Calculated properties

1. ordered Hf0.5Zr0.5As0.5P0.5 [R3m]: LAK near-Fermi-level density of states (DOS, window half-width ≈ 0.2 eV) 0.124 states/eV per atom
2. ordered Ti0.5Zr0.5VN2 [P3m1], lattice fixed to that of TiNbV2N4: r²SCAN near-Fermi-level density of states (DOS, window half-width ≈ 0.2 eV) 0.506 states/eV per atom
3. Al2TaW3 [P4/mmm]: HSE near-Fermi-level density of states (DOS, window half-width ≈ 0.2 eV) 0.571 states/eV per atom
4. L12 Ir3Ti, at 20 gigapascals: DFT-LDA near-Fermi-level density of states (DOS, window half-width ≈ 0.2 eV) 0.599 states/eV per atom, ⟨v_F⟩ 5.411 10⁵ m/s
5. S2Te2TiW [P3m1]: r²SCAN+rVV10 near-Fermi-level density of states (DOS, window half-width ≈ 0.2 eV) 0.277 states/eV per atom
6. AuMoTi2 [P4/mmm]: TPSS near-Fermi-level density of states (DOS, window half-width ≈ 0.2 eV) 0.855 states/eV per atom, ⟨v_F⟩ 3.274 10⁵ m/s
7. Au2MgSi2Sr [P-3m1]: r²SCAN near-Fermi-level density of states (DOS, window half-width ≈ 0.2 eV) 0.350 states/eV per atom
8. ZrIrCu [Cmcm], at 20 GPa: HSE near-Fermi-level density of states (DOS, window half-width ≈ 0.2 eV) 0.456 states/eV per atom
9. GeSi2Ti2V [Cmmm]: HSE03 near-Fermi-level density of states (DOS, window half-width ≈ 0.2 eV) 0.436 states/eV per atom
10. WNbS2Se2 [R3m]: rVV10 near-Fermi-level density of states (DOS, window half-width ≈ 0.2 eV) 0.506 states/eV per atom, Voigt–Reuss–Hill shear modulus 29.88 GPa, Hill Young's modulus E_H 75.41 GPa, elastic tensor component C11 172.5 GPa, elastic tensor component C12 49.56 GPa, elastic tensor component C13 15.13 GPa
11. Cu2GeLaSi [I4mm]: HSE near-Fermi-level density of states (DOS, window half-width ≈ 0.2 eV) 0.241 states/eV per atom
12. C3Sc2Ti4 [C2/m], lattice fixed to that of Zr4Sc2C3: HSE near-Fermi-level density of states (DOS, window half-width ≈ 0.2 eV) 0.503 states/eV per atom
13. As2Ga3N [P3m1], at 6 gigapascals: DFT-LDA near-Fermi-level density of states (DOS, window half-width ≈ 0.2 eV) 0.088 states/eV per atom
14. IrW [Cmmm], lattice fixed to that of VIr: MS0 near-Fermi-level density of states (DOS, window half-width ≈ 0.2 eV) 0.755 states/eV per atom, ⟨v_F⟩ 3.947 10⁵ m/s
15. ordered Hf1.5Ti0.5CN [P4/mmm]: HSE near-Fermi-level density of states (DOS, window half-width ≈ 0.2 eV) 0.206 states/eV per atom
16. HgNa2Te2 [P21/m]: GGA-PBEsol near-Fermi-level density of states (DOS, window half-width ≈ 0.2 eV) 0.283 states/eV per atom
17. AsLaRu2Si [I4mm]: MS-PBEl near-Fermi-level density of states (DOS, window half-width ≈ 0.2 eV) 0.421 states/eV per atom
18. AtO2Sb [Cmcm], biaxially strained by +1% in the (001) plane: HSE06+D3(BJ) (remark: doubtful) near-Fermi-level density of states (DOS, window half-width ≈ 0.2 eV) 0.170 states/eV per atom
19. Cd2La3 [I4/mmm]: GGA-PBEsol near-Fermi-level density of states (DOS, window half-width ≈ 0.2 eV) 1.138 states/eV per atom
20. Ti2VPt [P4/mmm]: rev-vdW-DF2 near-Fermi-level density of states (DOS, window half-width ≈ 0.2 eV) 0.887 states/eV per atom, ⟨v_F⟩ 3.441 10⁵ m/s
21. C40 VSi2 [P6222]: r²SCAN near-Fermi-level density of states (DOS, window half-width ≈ 0.2 eV) 0.545 states/eV per atom, structural energy difference relative to the P6422 form 0.00 meV atom⁻¹
22. Co2MoNb2Ta [Cmmm]: DFT-LDA near-Fermi-level density of states (DOS, window half-width ≈ 0.2 eV) 0.886 states/eV per atom
23. MoNbRu4 [P-6m2], lattice fixed to that of NbW4Mo: r²SCAN (remark: doubtful: the average over energy may be far from the value at the Fermi level itself, and can even change the other way) near-Fermi-level density of states (DOS, window half-width ≈ 0.2 eV) 0.501 states/eV per atom
24. IrPtVW [Pmmm], lattice fixed to that of VWIrNi: GGA-PBEsol near-Fermi-level density of states (DOS, window half-width ≈ 0.2 eV) 0.486 states/eV per atom, ⟨v_F⟩ 6.241 10⁵ m/s, intraband plasma frequency ω_p (isotropic average) 6.747 eV, orientationally averaged ρλ figure of merit 7.820 10⁻¹⁶ Ω m²